First-principles data

PBEsol predicts that PbSn2ZnTe4 [Pmm2] (at 1.5 GPa) has a calculated VBM–CBM gap of 0.00 eV.
LDA predicts that tetragonal SiZrTi$_{2}$O$_{8}$ [P422] has a calculated VBM–CBM gap of 0.91 eV.